Computed values

r²SCAN run on CaBe2N2 (I4/mcm) finished: N EFG Vzz = 2.52 10²¹ V/m², N quadrupolar asymmetry parameter ηQ = 0.12, CQ(¹⁴N) = 1.247 MHz